First-principles data

Within rev-vdW-DF2, SiH4 on Si-terminated tetragonal WSi2(112) with 4.0 N(CH3)2 nm⁻² preadsorbed (supercell area of 1.24 nm²) is found to have an internal Si-H bond length of the adsorbate of 1.49 Å.